Computed values

Q: What does DFT (r2SCAN) give for Y3GeTe2 [Immm, No. 71]?
A: The density of states within about 0.2 eV of the Fermi energy is 0.320 states/eV per atom.

Q: What does r2SCAN+rVV10 give for Hf2MoTi2S5Se5 [Cm, No. 8]?
A: The calculated E_g is 0.0 eV.

Task: estimate the DFT (r2SCAN) result for HgZn3STe3 [Amm2, No. 38].
Answer: CBM effective mass 0.08 m0

Task: estimate the DFT (r2SCAN) result for AgGe2As3 [Cc, No. 9].
Answer: formation energy from the elements 0.0 eV atom⁻¹

Task: estimate the DFT (r2SCAN) result for Cs2NiCl5 [I4mm, No. 107].
Answer: hole conductivity effective mass (directional harmonic mean) 1.877 m0 and maximum spin magnetic moment on a single atom 0.851 μB

Q: What does HISS give for LiLuSe2 [R-3m, No. 166]?
A: The volume is 22 A^3/atom.

Q: What does r2SCAN+D3(BJ) give for Na_Sb (3-fold site) in stibnite Sb2S3 (1 in 16)?
A: The calculated maximum bandgap in the neighbourhood of the Fermi energy is 1.259 eV and the calculated E_gap (HOMO-LUMO) is 0.000 eV.
Measurements on undoped Sb2S3 (Pnma) find a band gap of 1.78 eV (direct).

Q: What does DFT (PBEsol) give for AlNbO4(010) surface [C2/c, No. 15] (10.1 Å film)?
A: The ionization potential (IP) is 7.0 eV.

Q: What does DFT (LDA) give for Pb substituting for Ga (site 2 of 2) in GaAlB2N4 [P3m1] (12.5% Pb)?
A: The net spin magnetisation per cell is 0.925 μB and the maximum spin magnetic moment on a single atom is 0.135 μB.

Q: What does hybrid DFT (HSE06) give for Li2HgSiSe4(100) surface [I-42m, No. 121] (11.4 Å film)?
A: The average nearest-neighbor distance ⟨d_NN⟩ is 2.360 angstrom, the film thickness (nucleus to nucleus) is 11.26 angstrom and the shortest interatomic distance is 2.235 angstrom.

Task: estimate the DFT (r2SCAN) result for InGaAlSb3 [Amm2, No. 38].
Answer: density of states within about 0.4 eV of the Fermi energy 0.309 states/eV per atom

Task: estimate the DFT (r2SCAN) result for Se_i (q = 0) in Pb3Cd3S5Se [P1, No. 1] (24-atom cell, from the pure elements).
Answer: formation enthalpy 1.6 eV

Task: estimate the DFT (r2SCAN) result for MgAgSn [F-43m, No. 216].
Answer: lattice parameter a 6.480 angstrom

Task: estimate the HISS+SOC result for Li3Ba2NbN4(001) surface [C2/c, No. 15] (4.8 Å film).
Answer: calculated direct band gap 2.263 eV

Task: estimate the BLYP result for Nb2CSb [R-3m, No. 166] (remark: doubtful: it includes the strain energy of another functional's geometry).
Answer: formation energy from the elements -0.3 eV atom⁻¹

Q: What does rVV10 give for a sheet of Ge8S3Se3Te2 [Cm] (2 layers) (remark: doubtful)?
A: The energy of cleavage is 0.5 J/m².

Task: estimate the DFT (PBEsol) result for Ir substituting for Ru (site 4 of 4) in TaNbRu4Rh2 [Pmm2] (1 in 16).
Answer: density of states within about 0.4 eV of the Fermi energy 0.909 states/eV per atom

Task: estimate the r2SCAN+rVV10 result for Mn_V in HfTi3VN5 [R3m, No. 160] (1 in 4).
Answer: spin polarisation in the vicinity of the Fermi level 16.21 % and maximum spin magnetic moment on a single atom 3.925 μB

Task: estimate the DFT (r2SCAN) result for Cu3AuAg2In4Sn2 [Fmm2, No. 42].
Answer: formation energy from the elements 0.0 eV atom⁻¹

Task: estimate the DFT (LDA) result for Pt_Ir (site 1 of 3) in Ir5Al [Cmmm, No. 65] (1 in 30) (remark: doubtful: it includes the strain energy of another functional's geometry).
Answer: ΔE_sub -0.3 eV

Task: estimate the DFT (r2SCAN) result for Cd_Cu in AgCuInGaSe4 [I-4, No. 82] (1 in 4).
Answer: lattice parameter a 5.964 angstrom, cell length c 11.48 angstrom, average nearest-neighbor distance at the 4-coordinate dopant site 2.654 angstrom and volume change per atom 3.253 %

Task: estimate the hybrid DFT (HSE06) result for La_Sr in Sr2TiTaO6 [Fm-3m, No. 225] (1 in 8) (remark: doubtful: it includes the strain energy of another functional's geometry).
Answer: ΔE_sub 0.3 eV

Q: What does hybrid DFT (HSE06) give for Si substituting for Ge (site 2 of 4) in La2NiCuGe4 [C2] (1 in 16)?
A: The ΔE_sub is 0.1 eV.

Task: estimate the DFT (r2SCAN) result for Ni_Al (site 2 of 3) in SrGa2Al6 [P4/mmm, No. 123] (1 in 24) (remark: doubtful).
Answer: density of states within about 0.4 eV of the Fermi energy 0.379 states/eV per atom